[HSE] Al₂Sn(BO₃)₂F₂ (I4₁/amd): calculated least direct gap = 5.35 eV, calculated band gap with spin-orbit coupling = 5.31 eV, calculated least direct gap with spin-orbit coupling = 5.33 eV
[HSE] Mg₂VBr₆ (P3̄1m): calculated least direct gap = 4.43 eV
[HSE] Gd₂PoS₂ (P3̄m1): calculated least direct gap = 2.51 eV, calculated band gap with spin-orbit coupling = 1.62 eV
[HSE] C₁₁H₁₃N₅O₆ (P1̄): calculated least direct gap = 3.16 eV, calculated band gap with spin-orbit coupling = 3.16 eV
[HSE] CoSnF₄ (P1̄): calculated least direct gap = 4.41 eV, calculated band gap with spin-orbit coupling = 4.40 eV
[HSE] PbNi₃(P₂O₇)₂ (P2₁/c): calculated least direct gap = 5.47 eV, calculated band gap with spin-orbit coupling = 5.37 eV
[HSE] Cs7Cd3Br13 (I4/mcm): calculated least direct gap = 4.24 eV, calculated band gap with spin-orbit coupling = 4.17 eV
[HSE] Na₂IrF₆ (P4₂/mnm): calculated least direct gap = 2.10 eV